- Fe5Co3NiPd (space group Cm): EAM (force field) VRH shear modulus G 61.44 GPa, polycrystalline Young's modulus (Hill) 165.1 GPa, highest phonon frequency at q = 0 for the cell used in the calculation 301.6 cm-1, ν<sub>VRH</sub> 0.343, longitudinal wave speed c<sub>L</sub> in a polycrystal 5.416 km/s, transverse elastic wave velocity in the polycrystal 2.646 km/s